An S atom (bonded to 2 Si of the surface) of adsorbed atomic S on H-terminated Si(111) (one H per top-layer Si atom) (coverage 0.87 per nm²) was studied in PBEsol ΔSCF on r²SCAN+rVV10 geometries (remark: its lab check passed, but had no case like this; at best metastable, as a reacted form is lower; a bond of the surface opens), where its S 2p3/2 BE (vs. E_vac of the adsorbate-free surface, one-point calibration to experiment) equals 166.34 eV. P hopping between interstitial positions in titanium(III) nitride (Fm-3m) (at rest P takes a site of N and pushes that atom out) was studied in PBEsol + harmonic transition-state theory on rescaled r²SCAN geometries and vibrations (remark: not checked against measurements; the small cell strains the interstitial, raising its energy; the small cell strains the saddle, raising its energy; a lower path may have been missed; most of the impurity would be trapped at vacancies, so a measured diffusivity would be lower), where its common logarithm of the diffusion constant in m² s⁻¹ at 100 °C equals -29.7, its common logarithm of the diffusion constant in m² s⁻¹ at 400 °C equals -19.4, its common logarithm of the diffusion constant in m² s⁻¹ at 800 °C equals -14.8, its Arrhenius activation energy Ea of diffusion at 400 °C equals 1.69 eV and its log₁₀[D₀/(m² s⁻¹)] at 400 °C equals -6.8. Within B3LYP-D4/C-PCM, the second intermediate in the aqueous cleavage of the Si-Si bond of SiH2(OH)-SiH3 (a cluster model of silicon) by water (helped by NH3) (3 further explicit waters, etchant at 1 mol/L, associative path; at this point: with the bond broken and a new group on the center) is found to have a distance between the central Si and the leaving Si of 4.172 Å. Within DFT-r2SCAN, a (210)-oriented zirconium(IV) carbide surface (Fm-3m) (15.8 Å slab, relaxed in the 1×1 cell, cut between atomic planes 1.05 Å apart, with Zr and C outermost on both sides, for the outermost C atom) is found to have an outward displacement from the ideal bulk position of -0.11 Å, a lateral displacement relative to the bulk-terminated position of 0.14 Å, a Bader charge of -1.80 e and a shortest carbon-zirconium distance of 2.169 Å. A substitutional B impurity at the Ta site in Aurivillius-phase strontium bismuth tantalum oxide (Cmc21) was studied in DFT-HSE06 (remark: the host's gap is unsure), where its (3+/4+) defect level above the top of the valence band equals 0.41 eV, its (3+/4+) defect level below the bottom of the conduction band equals 3.34 eV, its (2+/3+) defect level above the top of the valence band equals 0.92 eV, its (2+/3+) defect level below the bottom of the conduction band equals 2.84 eV, its (+/2+) defect level above the top of the valence band equals 1.25 eV and its (+/2+) defect level below the bottom of the conduction band equals 2.51 eV. An Au interstitial in zinc-blende Ge0.5Si0.5 (ordered model, charge +1, no free-carrier scattering) was studied in PBEsol (partly with r²SCAN force constants) + T-matrix and Boltzmann transport (remark: the same calculation in r2SCAN missed its lab check on dopants that give free carriers; may not be converged in the phonon mesh; rough, as it's largely extrapolated to long waves; the real, disordered material conducts heat much less well; rough, as an atom is too loosely held to be harmonic), where its phonon thermal conductivity at 300 K and a defect density of 1 × 10²¹ cm⁻³ equals 6.92 W/(m K). An O atom (bonded to 2 In and 2 Ga; 3.51 Å from the defect) at interstitial H (charge +1; as a hydroxyl; nearest metals Ga at 2.5 Å, Ga at 2.6 Å, Ga at 2.6 Å, Zn at 2.7 Å and In at 2.8 Å) in a-InGaZnO (In:Ga:Zn = 2:3:1) was studied in LAK on r²SCAN geometries (remark: such values missed their lab check; a learned potential made the glass), where its C_Q(¹⁷O) equals -2.04 MHz. Within DFT-HSE06, interstitial N in monoclinic ZrO2 (P21/c) (net spin 1 μB at charge 0 and 0 μB at charge -1, in a metastable form at charge 0) (remark: one charge is never the lowest (negative U)) is found to have a (-/0) defect level above the top of the valence band of 2.49 eV and a (-/0) defect level below the bottom of the conduction band of 2.80 eV. A La–W defect pair (La_Hf–W_Hf) in ordered Hf0.5Zr0.5O2 (Pc) (polar orthorhombic phase, Hf and Zr in alternate (001) planes, charge -1, spin 1, about C1 symmetry, nucleus: O with 2 Zr at 2.08 to 2.34 Å, 1 W at 2.12 Å, 1 Hf at 2.21 Å and 1 O at 2.39 Å, 2.12 Å from the atom with the most spin) was studied in r²SCAN on HSE06 geometries, where its nuclear quadrupole coupling constant of ¹⁷O equals -2.89 MHz and its local spin population from Voronoi analysis equals 0.049 electrons. Hf on Al's site next to a vacancy of Al in alpha-Al2O3 (R-3c) (charge +2, spin 2, about C1 symmetry, nucleus: O with 4 Al at 1.89 to 2.04 Å, 5.11 Å from the atom with the most spin) was studied in DFT-HSE06 (remark: the ground state is unsure), where its Fermi contact hyperfine coupling a_iso of ¹⁷O equals -9.33 MHz, its uniaxial hyperfine constant b of the oxygen-17 nucleus (A∥ = a + 2b) equals -9.83 MHz, its nuclear quadrupole coupling constant of ¹⁷O equals -2.12 MHz, its EFG asymmetry (Vxx − Vyy)/Vzz equals 0.53, its local spin population from Voronoi analysis equals 0.229 electrons and its net s-electron spin within the atom's projector augmented-wave sphere equals 0.006 electrons. A Zn atom (bonded to 4 O; 3.58 Å from the defect) at interstitial H (charge +1; as a hydroxyl; nearest metals Zn at 2.4 Å, Zn at 2.5 Å, In at 2.5 Å, Ga at 2.7 Å and In at 2.7 Å) in amorphous In-Ga-Zn oxide (In:Ga:Zn = 2:1:3) was studied in DFT-r2SCAN (remark: not checked against measurements; a learned potential made the glass; includes a lasting rearrangement of the glass; without the cell's charged background, about 0.2 eV higher per unit of positive charge; with the core hole its sign may differ), where its initial-state ΔBE(Zn 1s) vs. the Zn mean in the defect-free film equals -0.16 eV and its initial-state zinc 1s core-electron binding energy minus that of the same atom without the defect equals 0.04 eV. Within rev-vdW-DF2, the band of the antisymmetric C-H stretch of CH3 bonded to C (one mode per cell) at the reacting site before the step Et* + H* → C2H6 (earlier: C2H6 dissociates at a bond to H) on pristine Mo(110) slab (1.1 nm² cell) (remark: not checked against measurements) is found to have an infrared intensity per cell for polarization perpendicular to the surface of 0.0 km/mol. Within ωB97M-V//ωB97X-D3(BJ), the gas-phase dissociation NbF5(OMe2)⁺ (in loosely held pieces) → NbF5 + Me2O⁺ (remark: not checked against measurements) is found to have a dissociation energy (T = 0 K) of 0.34 eV. Within DFT-r2SCAN, Hf on La's site next to Zr on La's site in hexagonal La2O3 (P-3m1) (charge 0, on the O site with 4 La at 2.37 to 2.45 Å, atom: Hf with 6 O at 2.08 to 2.17 Å, part of the defect) is found to have a net Bader charge on Hf in the ground state of 2.58 e. Within HISS, Ni on Ti's site in rutile TiO2 (P42/mnm) (net spin 1 μB at charge +1 and 0 μB at charge 0) (remark: one charge is never the lowest (negative U); the spin is unsure; the same atoms are lower as another defect; a lower electronic state was found; depends on the cell's size; the host also self-traps holes; such values missed their lab check) is found to have a vertical photoionization energy for hole emission from charge state +1 of 2.05 eV. B in-diffusion at Si-terminated tetragonal WSi2(112) (1.2 B atoms/nm², from its most stable site on the surface to that up to 2.15 Å deep) was studied in RPBE on rescaled rev-vdW-DF2 geometries (remark: not checked against measurements; metastable, as a structure with a displaced host atom lies lower; not the effective barrier, as the route passes a lower minimum that would trap the atom), where its energy of the saddle point relative to the starting site, without zero-point energy equals 0.18 eV. The band of the N-H stretch of weakly hydrogen-bonded NH bonded to two Si (one mode per cell) at the reacting site after the step O-H* + SiMe3(NMe2) → O-SiMe3* + HNMe2 on β-Si3N4(0001) with 6.0 OH and 6.0 NH per nm² (1.5 nm² cell) was studied in DFT-PBEsol (remark: not checked against measurements; the product may have lower forms), where its infrared intensity per cell for polarization perpendicular to the surface equals 30 km/mol. Within DLPNO-CCSD(T)/CBS//B3LYP-D4 plus ωB97M-V/SMD solvation, Si-Si scission by HF2⁻(aq) (Si model cluster: SiH(SiH3)2-SiH3) (no further explicit waters, etchant at 1 mol/L, direct path with no adduct) (remark: this method missed its lab check; the change with temperature is unreliable; B3LYP-D4 and ωB97M-V disagree, so the saddle may be misplaced; a lower path may exist; with so few waters the barrier may be far off) is found to have a lg(k/s⁻¹) per bond from Eyring theory at 80 °C and c(etchant) = 1 mol/L of -1.7. gaseous CoH(cod)⁺ (doublet, rearranged, cation of: (1,5-cyclooctadiene)hydridocobalt) was studied in PBE0-D3(BJ)//ωB97X-D3(BJ) (remark: a ground state's spin is unsure), where its change in electronic energy from doublet to quartet equals 0.16 eV. an ordinary germanium-germanium bond near the boundary between nitridated GeO2 and the Ge(001) surface (1.1 Å into the Ge from interface 2, total charge 0, reaction: among the atoms of Ge-Ge + NH3, a step that breaks Ge-N, Ge-Ge and N-H and forms Ge-H, Ge-H, Ge-O and Ge-N) was studied in r²SCAN+rVV10 (remark: one path at one site in one model; a more direct path may be much lower; an end point may not be fully relaxed; more than one step, with one saddle converged; not checked against measurements), where its reverse reaction barrier equals 0.92 eV. Within PBEsol ΔSCF on r²SCAN+rVV10 geometries, a surface Co atom (bonded to 9 Co, and to N of the adsorbate; 0.2 Å above the adsorbate-free surface's top heavy atom) beside intact adsorbed NH3 on pristine cobalt (0001) substrate (coverage 1.19 per nm²) (remark: about the mean of a spin-split line) is found to have a Co 2p3/2 core-level shift with respect to the substrate line of -0.10 eV. Within r²SCAN + transition-state theory, oxygen vacancy in amorphous indium–gallium–zinc oxide (In:Ga:Zn atomic ratio 3:2:1) (174-atom sample no. 6) (remark: a learned potential made the glass; not checked against measurements; corrected for the glass's own relaxation) is found to have an Ea of defect diffusion in charge state +2, 100–400 °C of 1.40 eV and a lg(D0 / cm² s⁻¹), charge state +2, Arrhenius fit over 100–400 °C of 0.5. Within HSE06 ΔSCF on r²SCAN+rVV10 geometries, a C atom (in C12H14Hf; bonded to 3 H and C; one of 2 alike) of the adsorbed product of the step O-H* + O-Hf(MeCp)2(OMe)* → (O)2Hf(MeCp)2* + MeOH (earlier: Hf(MeCp)2Me(OMe) binds at O-H and loses Me as CH4) on a-SiO2 functionalized with OH at 4.1 groups/nm² (coverage 0.69 per nm²) (remark: not checked against measurements; one small patch, and a learned potential made the glass; the surface is metastable, as it has a lower form; the product may have lower forms) is found to have a core-level C 1s binding-energy shift (relative to C bonded to 3 H and C in gaseous Hf(MeCp)2Me(OMe)) of 0.20 eV. Within rev-vdW-DF2, the reaction N2O* → N2* + O* on Ir(111) precovered with 1.9 (Cp) per nm² (1.61 nm² cell) (remark: this method missed its lab check on clean surfaces' barriers; the layer has a lower arrangement that the search missed; counts from the reactant's rearranged layer; the top may be too high, as its layer is in a higher form than the reactant's; the clean surface's cell may differ in width) is found to have a TS energy shift, covered minus clean surface, gas-referenced of -0.19 eV.